PBEsol ΔSCF on r2SCAN+rVV10 geometries predicts that a C atom (bonded to 3 H and Si, and to Hf of the surface) of intact adsorbed SiMe4 on bare monoclinic HfO2(001) (coverage 0.95 per nm²) (remark: not checked against measurements; the surface is metastable, as it has a lower form) has a core-level C 1s binding-energy shift (relative to C bonded to 3 H and Si in gaseous SiMe4) of -0.21 eV.
r2SCAN ΔSCF predicts that Mg on Si's site next to interstitial Cu in α-quartz SiO2 (P3221) (charge -1, atom: Mg with 4 O at 1.85 to 1.95 Å, part of the defect) (remark: such values missed their lab check, which had only other elements; the frozen core may make Mg's shifts 10 to 20% too large) has a Mg 2p binding energy minus that of magnesium substituting for silicon in charge state -2 of 1.47 eV, an initial-state contribution to the Mg 2p core-level shift relative to substitutional Mg on the Si site in charge state -2 of 1.48 eV and a Mg 2p XPS shift due to final-state effects (referenced to magnesium substituting for silicon in the -2 charge state) of -0.01 eV.
r2SCAN on HSE06 geometries gives Rh on In's site in bixbyite In2O3 (Ia-3) (charge +2, spin 1, on the In site with 6 O at a mean 2.18 Å, about Ci symmetry, nucleus: Rh with 6 O at 1.87 to 2.03 Å, part of the defect and with the most spin) a net spin within the atom's Voronoi cell of 1.084 electrons.
r2SCAN with a full core hole predicts that an O atom (neighbours Ga at 1.90 Å (which has 4 O), Ga at 1.98 Å (5 O), In at 2.20 Å (5 O), In at 2.23 Å (5 O); 2.24 Å from the defect) at an O vacancy (charge +2; the missing O was bonded to 3 In; nearest metals In at 1.9 Å, In at 2.3 Å, In at 2.3 Å, Ga at 3.0 Å and Ga at 3.5 Å) in amorphous InGaZnO4 (cooled at 3 K/ps) (1 eV broadening, energy scale calibrated to ZnO's measured peak) (remark: such values missed their lab check; a learned potential made the glass) has a X-ray absorption onset E_onset at the O K edge (0.25 Mb criterion) of 532.61 eV, a center of gravity of the O K-edge absorption from 528 to 548 eV of 538.58 eV, an E_peak (O K-edge XAS, peak 1 of 2) of 535.0 eV and an O K-edge XAS peak position (peak 2 of 2) of 538.1 eV.
harmonic transition-state theory on RPBE//rev-vdW-DF2 predicts that CH₃CH* → CH₂CH* + H* on Al/Cu-terminated η2-CuAl(001) (axes b < c < a) has a log10 k_fwd (s⁻¹) at 200 °C of 0.9, a log10 k_fwd (s⁻¹) at 300 °C of 3.0, a log10 k_fwd (s⁻¹) at 400 °C of 4.5 and a log10 of the reverse reaction rate per site in s⁻¹ at unit coverages and 300 °C of 7.2.
HSE predicts that N substituting for Si near the interface between SiO₂ and Si(001) (8.9 Å into Si from interface 1, 4-fold Si-coordinated site) (remark: one site in one model; this method missed its lab check) has a defect level for the vertical transition from charge 0 to -1, measured from the silicon valence band edge of 1.13 eV, a relaxation energy after the vertical transition from charge 0 to -1 of 0.21 eV, a defect level for the vertical transition from charge -1 to 0, measured from the silicon valence band edge of 0.62 eV, a relaxation energy after the vertical transition from charge -1 to 0 of 0.30 eV and a mass-weighted atomic displacement on charge capture or emission, ΔQ (0/-1) of 2.2 amu^½ Å.
r2SCAN+rVV10 predicts that a shorted capacitor of tetragonal (P4mm) PbTiO3 (001) between Rh(001) electrodes (16 cation planes thick, ending in TiO2 below and PbO above, fcc Rh strained to fit the film, abrupt single-domain model, polarized toward the top interface, planes counted from the interface that the polarization points away from) (remark: not checked against measurements) has a layer-resolved density of states at EF for cation layer 13 of 0.00088 per eV per cation, a layer-resolved density of states at EF for cation layer 14 of 0.0024 per eV per cation, a layer-resolved density of states at EF for cation layer 15 of 0.020 per eV per cation and a layer-resolved density of states at EF for cation layer 16 of 0.093 per eV per cation.
PBEsol ΔSCF on r2SCAN+rVV10 geometries gives a Cl atom (bonded to Hf; Cl-Hf 2.33 Å) of intact adsorbed HfCl4 on bare 4H-polytype SiC(112̄0) (surface coverage 0.93 nm⁻²) (remark: its lab check passed, but had no case like this) a Cl 2p3/2 core ionization energy (relative to the vacuum level of the surface with no adsorbate, calibrated using one experimental peak) of 204.51 eV.
harmonic transition-state theory on rev-vdW-DF2 gives the reaction Ni(EtCp)* → Ni* + (EtCp)* on Al-terminated Ni2Al3(10-11) (remark: this method missed its lab check on barriers; the surface itself rearranges; a lower minimum than the products' lies just after the saddle; DFT didn't follow the whole path) a log10 of the reverse reaction rate per site in s⁻¹ at unit coverages and 300 °C of 3.9.
LAK on r2SCAN geometries predicts that an O atom (bonded to 1 In and 3 Zn; 3.32 Å from the defect) at interstitial H (charge -1; as a hydroxyl; nearest metals Zn at 2.2 Å, Zn at 2.5 Å, Zn at 2.6 Å, In at 2.8 Å and In at 2.9 Å) in amorphous In-Zn oxide (In:Zn = 1:2) (remark: such values missed their lab check; a learned potential made the glass; it may ionize in a larger cell; metals trap two of the electrons, and in HSE06 such forms are almost never as stable as charge +1; the sign means little, as η is near 1) has a ¹⁷O C_Q of 1.89 MHz.
r2SCAN with HSE06 band edges predicts that Rh on Be's site in wurtzite BeO (P63mc) has a 0–0 transition energy for hole capture starting from charge state -1 of 5.47 eV, a structural relaxation energy after a defect of charge -1 captures a hole of 1.02 eV, a mean phonon energy Eph for capture of a hole by the -1 charge state of 104 meV, a HR factor S, lower limit (h⁺ capture, charge state -1) of 9.8, a classical hole capture barrier from the configuration coordinate diagram (initial charge -1) of 4.86 eV and an emission bandwidth at 300 K for hole capture by a center of charge -1 of 0.78 eV.
r2SCAN+rVV10 gives the reaction Ga(CH3)3(g) → Ga(CH3)2* + CH3* (dissociative adsorption; Ga(CH3)2 goes to the N rest atom and CH3 to the In adatom) at an adatom and the nearest rest atom (bare In and bare N) on bare InN(0001̄)-2×2 surface with In adatoms (in-plane supercell area 1.30 nm²) a R(Ga-N) in the transition-state geometry, new bond of 1.96 Å, a R(C-In) in the transition-state geometry, new bond of 2.54 Å, a d(Ga–C) at the TS (bond cleaved) of 2.13 Å and a νi(TS), lower bound of 129 cm-1.